SiC (silicon carbide) [P6₃mc], aluminum substituting for carbon at a double Shockley-type stacking fault on (0001), (6,2) in Zhdanov notation,, 4H stacking, Zhdanov indices ordered towards the Si face, total charge -1 e by r2SCAN (VASP) (remark: not checked against measurements; uncertain by about 0.01 eV from the potential step across the fault) -> energy change on moving the guest from a bulk cubic site on its lower-energy side of the polar fault to the site nearest the fault plane (negative if bound) 0.081 eV, energy change on moving the guest from a bulk cubic site on its lower-energy side of the polar fault to the lowest-energy site near the fault (negative if bound) 0.034 eV
Ru [P63/mmc], Ti on Ru's site at the coherent twin boundary on (10-12) by RPBE on r2SCAN geometries (remark: not checked against measurements) -> E_seg at the tighter in-plane site of the fault, negative for binding -0.154 eV, ΔE_seg (most favorable site near the fault, negative = segregation favored) -0.376 eV